DFT results

Calculations on a surface O atom (bonded to Ga and In, and to Mo of the adsorbate; 2.0 Å below the adsorbate-free surface's top heavy atom) beside intact adsorbed MoO2Cl2 on OH-terminated amorphous InGaZnO4 (6.9 OH nm⁻²) (θ = 0.86 nm⁻²) with r2SCAN ΔSCF on r2SCAN+rVV10 geometries (remark: its lab check passed, but had no case like this; one small patch, and a learned potential made the glass; the surface is metastable, as it has a lower form; partly dissociated, with a bond stretched by over 18%; at best metastable, as a reacted form is lower; a bond of the surface opens) yield an O 1s core ionization energy (relative to the vacuum level of the surface with no adsorbate, calibrated using one experimental peak) of 535.39 eV, an O 1s CLS relative to the substrate component of 0.84 eV, an initial-state term of ΔEB(O 1s) relative to the substrate line of 0.91 eV and a final-state contribution to the O 1s core-level shift relative to the substrate peak of -0.07 eV.
With PBEsol + Landauer transport, we obtain for the Σ49 (9-14)[11-2] symmetric tilt grain boundary in fcc Rh (remark: the same calculation in r2SCAN missed its lab check) a RA of 0.425 fΩ m², an average electron reflection coefficient of 49.9 % and an area-normalized Landauer conductance of 1.173 ×10¹⁵ S/m².
With r2SCAN-D4/SMD//B3LYP-D4 with 12 explicit outer waters, we obtain for the aqueous equilibrium [HfF4(H2O)2] + F⁻ ⇌ [HfF5(H2O)2]⁻ (remark: the same calculation in ωB97M-V/SMD missed its lab check; the method's mean absolute error on like measurements is 1.9 log units) a common logarithm of the equilibrium binding constant at 25 °C of 5.1.
With r2SCAN+rVV10, we obtain for the reaction Ta-O + H2O → Ta-OH + H-O of one molecule with one Ta-O bond in non-crystalline Ta2O5 (attack at the Ta of one TaO6 unit, 2.07 Å bond taken as typical, leaving O shared by 3 Ta at 106° and 106° to this bond) (remark: a learned potential made the glass; other bonds change too) a zero-point energy correction to the pre-reaction complex energy (relative to the free gas and the empty glass) of 0.11 eV.
Calculations on HfCp2Me2 adsorbed on Ru(0001), with a quarter layer of O in hcp hollows (2×2) (undissociated, 0.99 molecules/nm²) with vdW-DF2 (remark: at best metastable, as a reacted form is lower in r2SCAN+rVV10) yield a length of the shortest adsorbate-to-surface C-Ru bond of 2.29 angstrom.
Calculations on the reaction [C4H9O3P]H* + MoO2Cl2 → [C4H9O3P]MoO2Cl* + HCl at a full inhibitor layer of butylphosphonic acid (bound by BuPO3H2 + H* → PC4H10O3* + H2; 5.1 per nm²) on Si(100)-2×1:H, with a single H on every dimer atom (in-plane cell area 1.18 nm², pressure of the gas 10 Pa) with transition-state theory on r2SCAN+rVV10 (remark: not checked against measurements; from a constrained structure, not a true saddle; the products lie above the transition state; with estimated vibrations) yield an activation energy for reaction out of the adsorbed state from the Arrhenius equation at 400 °C of 1.37 eV, a log10 of the prefactor of the reaction from the adsorbed state in s⁻¹ at 400 °C of 12.3, a log10 of the forward rate constant from the adsorbed state (s⁻¹) at 400 °C of 2.1 and a log10 of the reactive sticking probability at 400 °C of -14.0.
With a mean-field microkinetic model on rev-vdW-DF2 (worse than guessing on published processes), we obtain for thermal ALD of Ir on Ir(211) from Ir(C2H4)2Cp, then O2 (doses: 10 Pa for 2 s then 100 Pa for 10 s, with 5 s purges) (remark: this model missed its lab check; every site acts as a step edge in the model; the precursor already loosens a ligand as it lands; the model has no sink for the precursor's carbon, so any that stays limits growth; no sign that the precursor is stable; rests on which adsorbates are assumed to crowd each other; the precursor may go on decomposing, so the real window may end far lower; the film may be impure; near this end, the outcome rests on a by-product's vapour pressure, which is very unsure; near this end, etching may be this functional's error) an upper edge of the ALD window within the scanned range of 50 to 400 °C of 375 °C.
Calculations on wurtzite AlN with Zn on 8.33% of the cation sites and Hf on 8.33% of the cation sites ((0001) film at +2% biaxial strain, one quasi-random Al40Zn4Hf4N48 cell, single domain) with r2SCAN meta-GGA (remark: not checked against measurements) yield an elastic stiffness coefficient c11 (Voigt notation) of 331 GPa, an elastic stiffness coefficient c12 (Voigt notation) of 116 GPa, an elastic stiffness coefficient c13 (Voigt notation) of 110 GPa, an elastic stiffness coefficient c33 (Voigt notation) of 270 GPa and an elastic stiffness coefficient c44 (Voigt notation) of 116 GPa.
With optB88-vdW//rev-vdW-DF2, we obtain for the reaction NCHO* + O* → NCO* + OH* on Cu(111) (remark: the same calculation in rev-vdW-DF2 missed its lab check) an activation barrier from reactants adsorbed at infinite separation of 1.21 eV.
With r2SCAN+rVV10, we obtain for layered hexagonal (held flat) AlN with Be on 12.5% of the cation sites and compensating vacancies on 4.17% of the N sites (stress-free, one quasi-random Al42Be6N46 cell) an effective number of nearest neighbors of Al of 4.6, a mean Al bond length of 1.931 angstrom, an effective number of nearest neighbors of Be of 3.2, a mean Be bond length of 1.772 angstrom, an effective number of nearest neighbors of N of 4.5 and a mean N bond length of 1.913 angstrom.
Calculations on a C atom (in C4HF5; bonded to F and 2 C, and to N of the surface) of reacted hexafluorobutadiene (split into C4HF5 (with H from the slab, on N) and F (with no bond to the surface)) on AlN(0001), with NH2 on three in four of the top Al atoms and NH3 on the rest (coverage 1.00 per nm²) with r2SCAN+rVV10 (remark: the slab has an unscreened polarization field; other products may be lower) yield an internuclear distance of the carbon-fluorine bond of 1.46 angstrom, a C-C bond length (min) of 1.51 angstrom, a longest C-C bond distance of 1.60 angstrom, a d(C–N_surf) of 1.40 angstrom and a height along the surface normal, measured from the adsorbate-free slab's topmost heavy atom of 1.3 angstrom.
With harmonic transition-state theory on rev-vdW-DF2, we obtain for the TaN(10-11) surface reaction CH3CH2CH2* → CH3CH2CH* + H* (ε phase, N-terminated slab) (remark: this method missed its lab check on barriers) a log10(kf/s⁻¹) at 200 °C of 5.8, a log10(kf/s⁻¹) at 300 °C of 7.1, a log10(kf/s⁻¹) at 400 °C of 8.0 and a log₁₀(k_−1/s⁻¹), reverse step, per site with θ = 1 for each reacting adsorbate, T = 300 °C of 1.2.
With scalar-relativistic PBE0, we obtain for the xenon–lanthanum neutral-atom pair in isolation (lowest-energy state found, zero impact parameter, as a function of c.m. collision energy) (remark: not checked against measurements) a classical turning point at 1000 eV of 0.752 angstrom and a classical turning point at 3000 eV of 0.538 angstrom.
With HSE06 hybrid DFT, we obtain for an O vacancy with added 2 H near the interface of amorphous HfO2 on amorphous InGa3Zn2O8 (0.2 Å into the amorphous HfO2 from interface 1) (remark: one site in one model) a net spin polarization N↑ − N↓ in charge state +2 of 0.00 μ_B.
Calculations on the dimer-to-monomer reaction (AlF3)2 → AlF3 + AlF3 in the vapor phase with ωB97M-V//ωB97X-D3(BJ) (remark: not checked against measurements) yield a D_0 of 2.09 eV.
With r2SCAN+rVV10, we obtain for vanadium on the Mo site in 2H-MoS2 a net atomic charge of V from Bader analysis, defect charge state -1 of 1.45 e.
With r2SCAN meta-GGA, we obtain for an unsupported nanowire of diameter 0.75 nm with its axis along [111], made of AlPt (P213, no. 198) (wire stoichiometry Al13Pt13, 26-atom 1D unit cell, axial current, 300 K, resolved by projection on spheres around the atoms) (remark: partly reconstructed from the ideal cut; very sensitive to the Fermi level) a fraction of the ballistic conductance carried by undercoordinated atoms of 99.0 %.
With r2SCAN+rVV10, we obtain for the reaction Al-O + CH3OH → Al-OCH3 + H-O of one molecule with one Al-O bond in amorphous Al2O3 (at one 1.77 Å bond picked as typical, with the attacked Al bonded to 5 O, and the leaving O to 3 Al at angles of 127° and 130° to the bond) (remark: this method missed its lab check on reaction energies; a learned potential made the glass; other bonds change too; the search is unsure in glasses with a metal; the molecule splits at another bond first) a change in Gibbs free energy on reaction at 1 bar per gaseous species and 25 °C of 2.74 eV, a change in Gibbs free energy on reaction at 1 bar per gaseous species and 400 °C of 3.53 eV and a change in Gibbs free energy on reaction at 1 bar per gaseous species and 900 °C of 4.55 eV.
Calculations on an individual iridium atom adsorbed on the (110) surface of molybdenum under an equibiaxial compressive strain of 3% with r2SCAN+rVV10 (remark: not checked against measurements) yield an adatom migration barrier for hopping in the most favorable direction of 0.837 eV.
Calculations on a surface Hf atom (bonded to 5 O, and to O of the adsorbate; 3.1 Å below the adsorbate-free surface's top heavy atom) beside reacted CO2 (turned into CHO3 (with OH from the slab, on Hf)) on OH-terminated amorphous HfO2 (6.7 OH nm⁻²) (θ = 0.84 nm⁻²) with r2SCAN ΔSCF on r2SCAN+rVV10 geometries (remark: its lab check passed, but had no case like this; one small patch, and a learned potential made the glass; its calibration, in a metal, may not carry over; other products may be lower; less sure for a transition metal in a compound) yield a Hf 4f7/2 core ionization energy (relative to the vacuum level of the surface with no adsorbate, calibrated using one experimental peak) of 21.00 eV.
With r2SCAN + a Boltzmann size-effect model, we obtain for delta-Ga3Ni5 ((100) surface on top, current in-plane and orthogonal to [001], single-crystal, purely diffuse surfaces, a the shorter of the a and b axes) (remark: not checked against measurements; its bulk resistivity comes from a calculation that missed its lab check) a thin-film resistivity at 295 K and 5 nm thickness of 37.4 micro-ohm cm, a thin-film resistivity at 295 K and 10 nm thickness of 27.6 micro-ohm cm and a thin-film resistivity at 295 K and 20 nm thickness of 22.0 micro-ohm cm.
Calculations on the gas-phase reaction GaMe2Cl → GaMe2 + Cl with PBE0-D3(BJ) yield a Ga-Cl bond distance to the departing ligand in the reactant complex of 2.169 angstrom, a total Wiberg-Mayer bond index to the leaving ligand of 0.94, a relaxed stretching force constant of the bond being broken of 205 N/m, a QTAIM charge of the leaving ligand in the reactant of -0.65 e and a De to unrelaxed fragments of 470 kJ/mol.
Calculations on the etch step (*O)3Zr(OH) + HF(g) + H2O(g) → (*O)3ZrF + H2O(g) + H2O(g) (HF replacing OH, with H2O as the proton's relay; Zr in place of the reacting Si atom) on low-cristobalite SiO2(101) carrying 4.9 single silanol (≡Si–OH) sites per nm² (supercell cross-section 1.63 nm²) with HSE06-D3(BJ)//r2SCAN+rVV10 (remark: r2SCAN+rVV10 missed its lab check on barriers; a barrierless path may exist; a higher saddle may lie on the way; the saddle covers only a later part of the step; the saddle covers only part of the step; the saddle may be that of another motion) yield a reverse barrier from the adsorbed products of 0.04 eV.
Calculations on the vacancy-F pair (V_Ga–F_i) in wurtzite GaN (P63mc, no. 186) (charge -1, spin 1/2, about C1 symmetry, nucleus: N with 4 Ga at 1.94 to 1.96 Å, 2.93 Å from the atom with the most spin) with HSE06 hybrid DFT yield a smallest-magnitude principal value of the ¹⁴N hyperfine tensor of 2.73 MHz, a ¹⁴N principal hyperfine coupling constant (middle by magnitude) of 2.74 MHz, a largest-magnitude principal value of the ¹⁴N hyperfine tensor of 8.39 MHz and a core contribution to A_iso(¹⁴N) of -1.74 MHz.